Calculated properties

When InBr [Cmcm] is calculated with PET-OMat-S+D3(BJ) (machine-learned potential), the E_form is -0.87 eV per atom. When InBr (Cmcm) is measured, the formation enthalpy is -173.6 kJ/mol (298 K).

When BaSrCuO2Br [R3m] (1 + 1 superlattice) is calculated with MACE-MPA-0+D3(BJ) (machine-learned potential), the E_form is -2.22 eV per atom.